First-principles data

Calculations on BaCdS$_{2}$O$_{8}$ [R$\bar{3}$, no. 148] (same cell size and shape as BaMnS$_{2}$O$_{8}$) with r2SCAN yield a calculated band gap of 5.46 eV. Calculations on VWMoMn [P42/mmc] (-1% uniaxial strain along [001]) with PBEsol yield a volume of 13.5 Å³ per atom. With LDA, we obtain for Ag$_{2}$CdGeSeTe$_{3}$ [P1, no. 1] (remark: doubtful: it includes the strain energy of another functional's geometry) an energy relative to the Cm order with 50% unlike pairs of 0.065 meV/atom. With r2SCAN, we obtain for Cr4Mo3 [C2/m] (+1.5% biaxial strain in the (001) plane) a lattice constant a of 9.082 Å, a lattice constant b of 4.271 Å, a lattice constant c of 4.901 Å, a density of 8.704 g/cm³, a mean distance to the nearest neighbour of 2.555 Å and a shortest distance from Mo to its first shell of neighbours of 2.590 Å. Calculations on the La-Li-Al compound LaLi$_{3}$Al$_{2}$ [P6/mmm, no. 191] with HSE06 (remark: doubtful: the cell is unstable against strain in DFT) yield an elastic constant C11 of 13.06 GPa, an elastic constant C12 of 89.44 GPa, an elastic constant C13 of 9.46 GPa, an elastic constant C33 of 74.39 GPa and an elastic constant C44 of 29.41 GPa. Calculations on the Zr-Zn-Ga compound Zr$_{2}$Zn$_{3}$Ga [Fmmm, no. 69] with MACE-MPA-0 (machine-learned potential) yield a lowest optical phonon at the zone centre (negative if imaginary) of -30.10 cm⁻¹. With EAM (force field), we obtain for WPd3Cu2 [P4/mmm] a volume of 14.6 Å³ per atom. With PET-OMat-S+D3(BJ) (machine-learned potential), we obtain for Mg5Mn2Se3Te4 [R3m] a bulk modulus of 42 GPa. With r2SCAN, we obtain for CaMgGa4 [P6/mmm] a calculated band gap of 0.00 eV. With GFN1-xTB (tight binding), we obtain for C3Si5 [Pmm2] a volume of 14.1 Å³ per atom. With r²SCAN-L, we obtain for the Hf-Ag-Zn compound HfAgZn$_{6}$ [P4/mmm, no. 123] a density of states within about 0.2 eV of the Fermi level of 0.308 states/eV per atom. Calculations on lead cadmium tin sulfide (PbCd$_{2}$SnS$_{4}$) [Pmmm, no. 47] with mBEEF yield a formation energy of -0.46 eV per atom. Calculations on the Co-Pd compound Co$_{3}$Pd$_{2}$ [P4/mmm, no. 123] with PBEsol+SOC yield a magnetic moment of 1.23 μB per atom. With PBEsol, we obtain for BaEuCu2Se2F2 [P4mm] (+2% biaxial strain in the (001) plane) a strain normal to the (001) plane of -2.471 %. With MS1, we obtain for niobium iron arsenide (NbFeAs) [P$\bar{6}$2m, no. 189] (remark: not the ground state; doubtful: it relaxed to a cell whose proportions differ from the given one's by over 8%) a magnetic moment of 0.68 μB per atom. Calculations on C$_{4}$H$_{20}$Cl$_{6}$Ir$_{2}$O$_{6}$ [P$\bar{1}$, no. 2] with r²SCAN+D3(BJ)-ATM yield a calculated band gap of 2.46 eV. Calculations on IrNbCa$_2$O$_6$ [Fm$\bar{3}$m] with r2SCAN (remark: without LO-TO splitting) yield a highest zone-center phonon of 892 cm⁻¹. With PET-OMAD-S (machine-learned potential), we obtain for Mo3VSe8 [Imm2] (remark: doubtful: it includes the strain energy of another functional's geometry) a formation energy of -0.73 eV per atom. Calculations on As$_{2}$S$_{7}$ [P$\bar{1}$, no. 2] with rev-vdW-DF2 yield a formation energy of -0.02 eV per atom. Calculations on bismuth selenide (Bi$_{2}$Se$_{3}$) [P2$_{1}$/m, no. 11] with r²SCAN+D4 yield an onset of strong absorption (10 per μm) of 1.728 eV, a reflectance at 589 nm of 46.06 %, a refractive index at 589 nm of 5.034, an extinction coefficient at 589 nm of 0.961, a refractive index at 193 nm of 0.909 and an extinction coefficient at 193 nm of 1.329. Calculations on WMoAs₂Br₂ [P3m1] (+2% (0001) biaxial strain, out-of-plane dimension fixed) with r²SCAN+D3(BJ) (remark: doubtful) yield a hole mass (harmonic mean over directions) of 5.290 m_e. With EAM (force field), we obtain for the Fe-Pt-Pd-Cu compound FePtPd$_{3}$Cu$_{3}$ [Pmm2, no. 25] (remark: without LO-TO splitting) a highest zone-center phonon of 241 cm⁻¹. Calculations on TiTa$_{3}$CN$_{3}$ [P3m1, no. 156] with MACE-MPA-0 (machine-learned potential) yield a shear modulus (Hill average) of 111.8 GPa, a Young's modulus (Hill average) of 299.1 GPa, an elastic constant C11 of 442.9 GPa, an elastic constant C12 of 211.7 GPa, an elastic constant C13 of 248.2 GPa and an elastic constant C33 of 468.1 GPa. With r2SCAN, we obtain for Sr3Sc4O9 [R3] (on the lattice of Sr3Lu4O9) (remark: doubtful) a hole mass (harmonic mean over directions) of 2.049 m_e. Calculations on the Nb-Mn compound Nb$_{5}$Mn$_{3}$ [P4/mmm, no. 123] with PBEsol yield a formation energy of -0.09 eV per atom. With PET-OMat-S (machine-learned potential), we obtain for InGaB4As6 [Cm] (-3% uniaxial strain along [001]) an energy relative to the unstrained cell of 8.612 meV/atom and a uniaxial stress, positive in tension of -5.260 GPa. Calculations on SnGeSe$_{2}$ [Pm, no. 6] ([010] axis strained uniaxially by +0.75%) with r²SCAN+rVV10 yield a longest distance from Se to its first shell of neighbours of 2.783 Å and a mean transverse strain of -0.328 %. Calculations on lead cadmium selenide (Pb$_{3}$Cd$_{2}$Se$_{5}$) [R$\bar{3}$m, no. 166] ([11$\bar{2}$0] axis strained by +2%, remaining dimensions unchanged) with r2SCAN yield a calculated smallest direct gap of 0.847 eV. Calculations on lanthanum indium sulfide (LaInS$_{2}$) [R$\bar{3}$m, no. 166] (at a pressure of 1 GPa) with AM05 yield a hole mass (harmonic mean over directions) of 0.366 m_e. Calculations on MgAg$_{2}$SiTeSe$_{3}$ [P1, no. 1] with vdW-DF-C09 yield a calculated band gap of 1.10 eV. Calculations on the Zr-Fe-Rh-Tl compound ZrFeRhTl [F$\bar{4}$3m, no. 216] with MACE-MPA-0 (machine-learned potential) yield a shear modulus (Hill average) of 45.99 GPa, a Young's modulus (Hill average) of 124.0 GPa, an elastic constant C11 of 157.6 GPa, an elastic constant C12 of 124.9 GPa, an elastic constant C44 of 89.08 GPa and a Poisson's ratio (Hill average) of 0.348. With PET-OMAD-S (machine-learned potential), we obtain for tantalum molybdenum selenide (Ta$_{4}$MoSe$_{10}$) [R3m, no. 160] (remark: doubtful: it includes the strain energy of another functional's geometry) a formation energy of -0.80 eV per atom.